Calculated properties

| Compound | Space group | Method | Formation energy [eV atom⁻¹] |
|---|---|---|---|
| 6-MnP4 | P-1 | DFT (r2SCAN) | -0.35 |
| Li2MnCl5 | Cm | r2SCAN+U | -1.62 |
| Co5Pt4 | I4/mmm | DFT (r2SCAN) | -0.07 |
| Au2RhIn | I-4m2 | DFT (r2SCAN) | -0.18 |
| Mg2AuGa8 | P4/mmm | DFT (r2SCAN) | -0.05 |
| HgFePuO6 | P-31c | r2SCAN+U | -1.59 |
| Fr2SeCl6 | Fm-3m | r2SCAN+rVV10 | -1.42 |
| CeHBrCl | P63mc | r2SCAN+rVV10 | -1.91 |
| CsEuFeO3 | Cmcm | r2SCAN+U | -2.15 |
| Gd(HSO4)3 | P63 | DFT (r2SCAN) | -1.69 |
| C8H20N14Ni | P-1 | r2SCAN+rVV10 | -0.06 |
| La3YPd12 | P4/mmm | DFT (r2SCAN) | -0.83 |
| NaCa2ScTe4 | P2/m | r2SCAN+rVV10 | -1.60 |
| ordered Mg0.5Hg0.5Cl2 | C2/m | r2SCAN+rVV10 | -1.51 |
| ScCuZn2 | Cmcm | DFT (r2SCAN) | -0.32 |
| NaCuSe2 | Pnnm | DFT (r2SCAN) | -0.60 |
| Ni5Ga3 | Pbam | DFT (r2SCAN) | -0.36 |
| LaAu2AlGe | P4/nmm | DFT (r2SCAN) | -0.79 |
| Sr2PtGa | R3m | r2SCAN+rVV10 | -0.70 |
| AcInPuO6 | P-31c | r2SCAN+U | -2.72 |
| Na4Ga3Ge3O12Br | P-43n | DFT (r2SCAN) | -1.99 |
| MgRh4Zn2Al | P4/mmm | DFT (r2SCAN) | -0.66 |
| Rb3DyBi2S6 | C2/m | r2SCAN+rVV10 | -1.35 |
| Lu5Mg24 | I-43m | DFT (r2SCAN) | -0.03 |